compound & symmetry & theory & γ_surf [J/m²] \\
\hline
GaCuMn2(001) surface & P4/mmm & r²SCAN & 1.7 \\